Simulation summary

r2SCAN+rVV10 predicts that an F atom (bonded to W, and to Mo of the surface; one of 3 alike) of intact adsorbed WF6 on bare Mo(110) (coverage 0.89 per nm²) (remark: partly dissociated, with a bond stretched by over 18%; at best metastable, as a reacted form is lower) has a d_F-W of 1.98 Å, a distance from adsorbate F to the bonded surface Mo atom of 2.20 Å and a height relative to the topmost heavy atom of the surface before adsorption of 2.3 Å.